PBEsol run on MgBe2P2 (P-3m1), at the lattice parameters of MgBe2As2 finished: min. optical phonon freq. at Γ (imag. as negative) = 146.0 cm^-1
r²SCAN+D3(BJ)-ATM run on YAgGa2Al (F222) finished: electronic DOS in a window of about ±0.4 eV centered on the Fermi energy = 0.210 states/eV per atom
PET-OMat-S (machine-learned potential) run on Ba2IrPdO6 (Fm-3m) (remark: not the ground state) finished: min. optical phonon freq. at Γ (imag. as negative) = -121.8 cm^-1
PBEsol run on InGa5P6 (Pmm2) finished: εs = 13.0
PBEsol run on ZrTi3Zn2N2 (Pm) finished: electronic DOS in a window of about ±0.4 eV centered on the Fermi energy = 0.554 states/eV per atom, Hill-averaged shear modulus GH = 70.15 GPa, Hill Young's modulus EH = 181.0 GPa, max. Γ phonon freq. (computed cell) = 611.4 cm^-1, ΔE_mix vs. R-3m Ti2ZnN and R-3m Zr2ZnN = 21.09 meV/atom, ν_VRH = 0.290
PBEsol run on InGaB2N4 (Amm2), ε_[010] = +2.4%, uniaxial finished: calculated Eg^dir = 1.722 eV
PET-MAD-S 1.6 (machine-learned potential) run on MgAs2 (I4122) finished: bulk modulus B0 = 38 GPa
PBEsol run on In2Ga3P2As3 (Imm2), +2% biaxial strain in the (001) plane finished: min. optical phonon freq. at Γ (imag. as negative) = 49.22 cm^-1
HSE06 run on Ni2B (I4/mcm), at 4.5 GPa finished: calculated Eg = 0.00 eV; vs expt.: Ni2B (I4/mcm) at ambient pressure: band gap 0 eV (metallic, no gap)
PET-OMAD-S (machine-learned potential) run on Ca3MgSc2Ag6 (I4mm) finished: average volume per atom = 21.4 Å³ per atom
PBEsol run on ZrNi2Si2 (I4/mmm), at 10 GPa finished: electronic DOS in a window of about ±0.2 eV centered on the Fermi energy = 0.589 states/eV per atom
PET-OMat-S (machine-learned potential) run on CdZn3Se2Te2 (R3m), +2.25% uniaxial strain along [11-20], other dimensions held finished: min. optical phonon freq. at Γ (imag. as negative) = 28.74 cm^-1
HSE06 run on WAlO4 (C2/m), strained +4.5% in shear between [100] and [010] (remark: without LO-TO splitting) finished: maximum zone-center phonon frequency (no LO-TO splitting) = 910 cm^-1
TM run on LiYRhP (F-43m) finished: E_form = -0.74 eV/atom
r2SCAN run on ScIn2AlN4 (I-4) (remark: without LO-TO splitting) finished: maximum zone-center phonon frequency (no LO-TO splitting) = 664 cm^-1
LDA run on CaWF6 (Fm-3m) finished: E_form = -3.21 eV/atom
HISS run on CoSi (Pnma) finished: average volume per atom = 10.9 Å³ per atom
optB88-vdW run on LaZnSi (I41md) finished: calculated Eg = 0.00 eV
mTASK run on Mg3VO4 (P2/c), -2.4% biaxial strain parallel to (100) finished: magnetic moment per atom = 0.00 μ_B/atom
LDA run on KSeO2F (P21/m) finished: average volume per atom = 16.6 Å³ per atom
HSE06 run on V5Cu (Cmmm) finished: E_form = 0.10 eV/atom
HSE06 run on Pb2STe (R-3m), at 2 GPa finished: calculated Eg = 0.84 eV
HSE06 run on AlNbO4 (I-4m2), +1% biaxial strain parallel to (001) finished: calculated Eg^dir = 3.276 eV
r²SCAN+D4 run on BaCdS2O8 (R-3), on the lattice of BaMgS2O8 (remark: without LO-TO splitting) finished: maximum zone-center phonon frequency (no LO-TO splitting) = 1181 cm^-1